DFT results

When Zr6CoAl2 (space group P-62m) is calculated with r²SCAN, the bulk modulus is 109 GPa.
When trirutile Ta2VO6 is calculated with r²SCAN+U, the bulk modulus is 206 GPa.
We ran r²SCAN+rVV10 on La2GeSi2 (space group Cmcm) and found that its bulk modulus is 76 GPa.
When Ag2ZnSiTe4 (space group I-4) is calculated with r²SCAN, the bulk modulus is 47 GPa.
When Bi6MgO12 (space group R-3) is calculated with r²SCAN, the bulk modulus is 103 GPa.
We ran r²SCAN+rVV10 on Sc2GeI2 (space group R-3m) and found that its bulk modulus is 31 GPa.
We ran r²SCAN+U on Ni6(P3O10)(P2O7)2 (space group P21/m) and found that its bulk modulus is 101 GPa.
We ran r²SCAN on LaAgTl2 (space group I4/mmm) and found that its bulk modulus is 55 GPa.
When Ti3Al3C (space group Fd-3m) is calculated with r²SCAN, the bulk modulus is 143 GPa.
When CaAl2O4 (space group P21/m) is calculated with GGA-PBEsol, the bulk modulus is 161 GPa.
When Pr3As2S (space group Immm) is calculated with r²SCAN, the bulk modulus is 78 GPa.
When Rb3Tl3Bi2 (space group Cmcm) is calculated with r²SCAN, the bulk modulus is 10 GPa.